Computed values

ScRbGeBr6 [P312] by r2SCAN+rVV10 → electron effective mass m* 38.00 mₑ
C3H3O2Br [Cmc21] by r2SCAN+rVV10 → electron effective mass m* 5.80 mₑ